## an interstitial O2 molecule in amorphous InGaZnO4 of low density (5.24 g/cm³), at a site beside a void where it rests at charge 0 as a triplet O2 molecule, with O bonded to no metal, and O bonded to no metal
DD-PBE0 results
remark: a learned potential made the glass; not checked against measurements, and a related check on crystals missed; one site in one model
effective electron correlation energy (U): 0.08 eV